Computed values

Measurements on VC (Fm-3m) find a formation enthalpy of -100.83 kJ/mol (298 K). According to r2SCAN, rock salt vanadium monocarbide has a formation energy from the elements of -0.53 eV per atom.
According to RPBE, an AcCo2Ge2(001) slab (I4/mmm, No. 139) has a carbon adsorption energy calculated with the RPBE functional of 3.06 eV.
According to our DFT code (LDA), B in Si(001) at −4% strain under I at Δμ = −0.25 eV has a chemical potential at which the surface clears of -1.08 eV, an averaged surface stress of -0.0527 N/m, a chemical-potential margin to the nearest phase boundary of 0.79 eV and an E_seg of 0.197 eV.
According to r2SCAN, Co2TlAs2 (I4/mmm) has a formation energy from the elements of -0.09 eV per atom.
At the DFT code (PBEsol) level, In2O3: In2O3 with 1 Ga, 1 O and 1 H added, and 1 In removed, in charge state +1, structure e79d86 shows an E − E_initial of -0.29 eV.
According to PBE, Ba3Ga2Al6 (I4/mmm) has a ρ of 4.11 g/cc, an energy of cohesion of 3.19 eV per atom and a density of states at the Fermi level of 0.26 per eV per atom.
According to VASP (PBEsol with hybrid band edges), 10^18.8 cm⁻³ Ga-doped silicon grown at a temperature of 1100 °C has a log10 of the free hole concentration p in cm⁻³ of 18.71 and a log10 of the compensating charge density in cm⁻³ of 12.99.
According to VASP (PBEsol with hybrid band edges), a cubic GaN crystal with 10^16 magnesium atoms per cubic centimeter, grown at 850 °C and anion share 0.9 in a hydrogen ambient of 10^−2 bar and subsequently heat-treated at 610 °C (remark: hydrogen from H2 or its compound with the anion, whichever gives it the lower chemical potential) has an acceptor transition level relative to the VBM of 0.127 eV.